At the r²SCAN level, Sn₂Zn₂Cu₄SeS₃Te₄ (Cm) shows an E_form of -0.37 eV atom⁻¹.
According to r²SCAN, Tl₃Ag₂NaS₆ (C2/m) has an E_form of -0.36 eV atom⁻¹.
At the vdW-DF3-opt2 level, V2W5C2N5 (P3m1) (remark: doubtful: it includes the strain energy of another functional's geometry) shows an E_form of -0.60 eV atom⁻¹.
According to r²SCAN, Hf2CrRh (P4/mmm) has an E_form of -0.44 eV atom⁻¹.